Simulation summary

| formula | case | theory | remark | result |
|---|---|---|---|---|
| bond-breaking step CH₃CH₂OH* → CH₃CHOH* + hydrogen adatom on molybdenum (110) with a preadsorbed C₆H₆ density of 1.7 nm⁻² | surface cell area 1.75 nm² | RPBE//rev-vdW-DF2 | the reactant is unbound in this method, so this means little | forward activation barrier from the adsorbed reactant 0.89 eV |
| the reaction Co(acac)3* → Co(acac)2* + acac* on Si-terminated CoSi2(111) precovered with 5.4 Cl per nm² | 1.49 nm² cell, acac: acetylacetonate | r2SCAN+rVV10//rev-vdW-DF2 | the same calculation in rev-vdW-DF2 missed its lab check on clean surfaces' barriers; the barrier may be far too high, as the path may not begin at the reactant's lowest pose; a lower path may have been missed; DFT didn't follow the whole path | forward activation barrier from the adsorbed reactant 0.96 eV; E_TS relative to the gas-phase reactant -0.11 eV |
| surface reaction SiHCl₃* → SiCl₃* + H* over MnP-structured RhSi(011), Si-terminated, axes b < a < c, with a preadsorbed Rh density of 20.2 per nm² | surface cell area 1.58 nm² | rev-vdW-DF2 | this method missed its lab check on clean surfaces' barriers; an adsorbed state may be short-lived; it may split as it lands; the path may rise further; only an estimate, as no saddle converged; further bonds break past the saddle | forward activation barrier from the adsorbed reactant 0.19 eV |
| decomposition of AlH(CH₃)₂* to AlH(CH₃)* + CH₃* on CH₂CHCH₂-covered Al/Co-terminated CoAl(110) at 3.3 CH₂CHCH₂/nm² | surface cell area 0.91 nm² | r2SCAN+rVV10//rev-vdW-DF2 | the same calculation in rev-vdW-DF2 missed its lab check on clean surfaces' barriers; the saddle has no imaginary mode on a rigid slab; the energy of spin polarization is rev-vdW-DF2's; the barrier may be too low, as DFT didn't follow the whole path; the slab's lower magnetic state isn't used | forward activation barrier from the adsorbed reactant 0.95 eV; activation energy of the reverse reaction from the separately adsorbed products 1.89 eV; E_TS relative to the gas-phase reactant -1.87 eV |
| the reaction Ru(cyclo[CCHCHCHCH])(C2H5)(CO)2* → Ru(C2H5)(CO)2* + cyclo[CCHCHCHCH]* on Ru(10-11) | - | optB88-vdW//rev-vdW-DF2 | the same calculation in rev-vdW-DF2 missed its lab check; a ligand is bound by another atom than usual; an adsorbate's ring lies on the surface, and has nearly left its metal | forward activation barrier from the adsorbed reactant 0.83 eV |
| elementary step CH₃F* + * → CH₃* + F* on NiAl(100) with Al termination | - | r2SCAN+rVV10//rev-vdW-DF2 | the same calculation in rev-vdW-DF2 missed its lab check; a structure isn't fully relaxed; the program warned about an electronic state | forward activation barrier from the adsorbed reactant 0.26 eV; E_TS relative to the gas-phase reactant -0.26 eV |
| surface reaction CH₂(a) → CH(a) + H(a) on the Si termination of HfSi(210) (unit cell axes b < c < a) | - | optB88-vdW//rev-vdW-DF2 | the same calculation in rev-vdW-DF2 missed its lab check | forward activation barrier from the adsorbed reactant 1.00 eV |
| dissociation of adsorbed (CH₃)₃CNH₂ into CH₃C(CH₂)(CH₃)NH₂* and H* on Rh(111) bearing 1.3 hexafluoroacetylacetonate per nm² | 1.57 nm² cell, hfac: hexafluoroacetylacetonate | optB88-vdW//rev-vdW-DF2 | the same calculation in rev-vdW-DF2 missed its lab check on clean surfaces' barriers | forward activation barrier from the adsorbed reactant 0.76 eV |